With RPBE//rev-vdW-DF2, we obtain for Cl_ad on Ru(0001) (remark: the same calculation in rev-vdW-DF2 missed its lab check) an energy of adsorption (negative = exothermic) of -3.39 eV and a formation energy (reference species: HCl(g), H2(g)) of -1.19 eV. With rev-vdW-DF2//r2SCAN+rVV10, we obtain for SiI4 adsorbed on bare Ge(100), with buckled dimers (p(2×2)) (coverage 0.78 per nm², intact) (remark: the same calculation in r2SCAN+rVV10 missed its lab check; partly dissociated, with a bond stretched by over 18%; at best metastable, as a reacted form is lower in r2SCAN+rVV10) an adsorption energy, defined as E(adsorbate/surface) − E(surface) − E(free adsorbate) of -1.69 eV. Calculations on SiCl4 adsorbate on (2×1)-reconstructed diamond(100) terminated by one H per surface dimer atom (associative (non-dissociative) adsorption at 0.99 nm⁻²) with ωB97M-V//r2SCAN+rVV10 (remark: not checked against measurements) yield an adsorption energy, defined as E(adsorbate/surface) − E(surface) − E(free adsorbate) of -0.42 eV. Calculations on atomic F adsorbed on hydroxylated anatase TiO2(001), with 4.7 terminal OH per nm² (0.78 adsorbates per nm²) with r2SCAN+rVV10 (remark: not checked against measurements; the real surface's reconstruction is left out) yield an adsorption energy, defined as E(adsorbate/surface) − E(surface) − E(free adsorbate) of -2.03 eV and an adsorption energy relative to ½ F2 of -1.17 eV.